Simulation summary

CaSe2O5 in C2/c, (001) surface, 10.7 Å film
functional: r2SCAN+D3(BJ)
VBM depth below vacuum: 6.78 eV

ordered In0.25Al0.75N in No. 160, (11-20) facet, film thickness 8.0 Å
functional: MVS
electron affinity (EA): 3.41 eV

SrAuZn in Pnma
functional: PET-OMat-S (machine-learned potential)
ΘD (elastic): 166.9 K

Ca2NiCuSn4 in No. 38, (010) facet, film thickness 10.9 Å
functional: HSE06
remark: doubtful: it includes the strain energy of another functional's geometry
surface formation energy: 0.72 J/m^2

Ba2TbNbO6 in I4/m, (100) surface, 5.9 Å film
functional: HSE06
maximum spin magnetic moment on a single atom: 5.816 μB

CaFe2Si2 in No. 139, (101) facet, film thickness 3.6 Å
functional: PBEsol
remark: doubtful
spin polarization near EF: -21.44 %

Cs3GaF6 in No. 148, (11-20) facet, film thickness 6.7 Å
functional: PBEsol
VBM depth below vacuum: 6.56 eV

Na2SiTeO6 in No. 146
functional: r2SCAN0
theoretical widest DOS gap near the Fermi level EF: 6.579 eV
theoretical energy gap between occupied and unoccupied states: 6.579 eV

GaAl2N2P in No. 156, (11-20) facet, film thickness 5.0 Å
functional: HISS
remark: doubtful: it includes the strain energy of another functional's geometry
surface formation energy: 1.11 J/m^2

Rh4Zn3Sb in No. 139, (100) facet, film thickness 8.6 Å
functional: r2SCAN+D3(BJ)
E_vac − EF: 4.67 eV

Mg3SeTe2 in No. 9
functional: PET-MAD-S 1.6 (machine-learned potential)
atomic volume: 31.1 Å3/atom

RuPd7 in No. 225, Mo-for-Ru substitution, 1-in-4 replacement
functional: PBEsol
spin polarization near EF: -3.30 %